## monoclinic GaAl$_5$N$_3$P$_3$ in #8, $\mathrm{Sc_{Al}}$ defect (site 1 of 5), 1/15 substitution
GGA-PBE results
unit-cell edge length a: 12.70 Å
lattice parameter b: 3.567 Å
lattice parameter c: 8.564 Å
avg. dopant–NN distance (3 neighbors): 2.153 Å
volume change per atom: 1.530 %

## LaCu$_2$In, (110) surface slab, ca. 7 Å thick
GGA-PBEsol results
unit-cell edge length a: 4.791 Å
lattice parameter b: 6.775 Å
mean nearest-neighbour distance: 2.776 Å
vertical distance between the top and bottom atoms: 4.971 Å

## tetragonal LiLaIn$_6$ in #123
r²SCAN results
D(E) averaged from about 0.4 eV below to about 0.4 eV above E$_F$: 0.434 states/eV per atom

## rhombohedral Ag$_2$Cu$_2$Al(11$\bar{2}$0) in #160, d$_{slab}$ = 7.0 Å
r²SCAN results
work function φ: 4.3 eV

## rock-salt titanium(III) nitride(001), d$_{slab}$ = 16.8 Å
GGA-PBEsol results
work function φ: 3.0 eV
experiment: TiN (Fm-3m): work function = 3.74 eV

## trigonal ordered In$_{0.5}$Ga$_{0.5}$S$_{0.5}$Se$_{0.5}$ in #156, two-dimensional structure, number of layers: 2
PBE+D3(BJ) results
calculated minimum direct band gap: 1.307 eV

## CuPt-ordered Ga$_{0.5}$Al$_{0.5}$As(11$\bar{2}$0) in #160, d$_{slab}$ = 4.0 Å
HSE results
conduction band minimum below the vacuum level: 3.5 eV

## orthorhombic CoPd(100) in #59, d$_{slab}$ = 6.6 Å
PET-OMat-S (machine-learned potential) results
E$_{surf}$: 1.8 J m-2